Simulation summary

At the the RPA on a reaction (on r2SCAN's orbitals, with some energies from r2SCAN) level, Sc4Ru7Ge6 in Im-3m (remark: from its rivals and with the correction of another form of a product) shows a RPA-calculated energy liberated on incorporation of N2 of 4.78 eV per molecule.

According to DFT-r2SCAN, Hf9W4As in P63/mmc has a compression modulus of 151 GPa.

According to HSEsol, BiInTe2 in R-3m has a magnetic moment per atom of 0.00 μ_B/atom.

According to a learned potential, quasi-harmonic to first order, on a structure that the potential relaxed and DFT didn't, Ti3Sn in Pm-3m, cubic has a linear thermal expansion coefficient α_c at 300 K calculated with a machine learning interatomic potential of 9.4 ×10⁻⁶ K⁻¹.

According to r2SCAN+rVV10, RbSrI3 in Cmcm has an elastic shear modulus of 7 GPa and a modulus of elasticity of 18 GPa.

At the DFT-r2SCAN level, the (001) β-Co2SiO4 surface shows a γ_surf of 1.21 J m⁻².

At the the RPA on formation and cohesion (on r2SCAN's orbitals) level, cubic BAs shows an E_coh (RPA) of 4.37 eV/atom.

According to diffusion Monte Carlo on cohesion (with LDA's fixed nodes), Na2B2Se7 in C2/c, monoclinic has a cohesive energy E_coh from diffusion quantum Monte Carlo of 3.45 eV/atom.

According to DFT-r2SCAN, the (20-1) surface of ScMo2O6 in P21/c has a WF of 4.99 eV.

At the r2SCAN+rVV10 level, Nb2CuSi2 in Immm, orthorhombic shows an elastic shear modulus of 113.5 GPa and a modulus of elasticity of 287 GPa.

At the DFT-r2SCAN level, ScFe4Ge2 in P4_2/mnm, tetragonal shows an enthalpy of formation of -0.23 eV/atom.

According to r2SCAN+rVV10, Cs2Ca3Br8 in C2/m, monoclinic has a ρ_calc of 3.26 g/cc, a signed distance to the hull of all other phases (positive above) of 43 meV atom⁻¹ and an E_coh of 3.76 eV/atom.